PBE electron-phonon scattering with PBE bands corrected to HSE06, in an energy-diffusion equation predicts that a 10-µm-thick wurtzite GaN drift layer doped at 6×10¹⁵ cm⁻³ has an electrons' drift velocity at breakdown of 1.08 10⁷ cm/s.
PBE phonon scattering with HSE06-matched bands in an energy-diffusion equation gives 1.1 µm of Ga2AsP, doped to 1e15 cm⁻³ an electrons' drift velocity at breakdown of 0.603 10⁷ cm/s.
PBE phonon scattering with HSE06-matched bands in an energy-diffusion equation gives a 1.5-µm-thick GeSi layer doped at 1 × 10¹⁵ cm⁻³ an electrons' drift velocity at breakdown of 0.795 10⁷ cm/s.
PBE electron-phonon scattering with PBE bands corrected to HSE06, in an energy-diffusion equation gives a 20-micron 4H-AlGaN2 layer with 2E15/cm³ doping an electrons' drift velocity at breakdown of 0.747 10⁷ cm/s.
PBE phonon scattering with HSE06-matched bands in an energy-diffusion equation predicts that a 0.6-µm-thick GaAs layer doped at 1 × 10¹⁵ cm⁻³ has an electrons' drift velocity at breakdown of 0.511 10⁷ cm/s.
PBE phonon scattering with HSE06-matched bands in an energy-diffusion equation gives a 0.5-µm-thick Ga4As3P layer doped at 1 × 10¹⁵ cm⁻³ an electrons' drift velocity at breakdown of 0.557 10⁷ cm/s.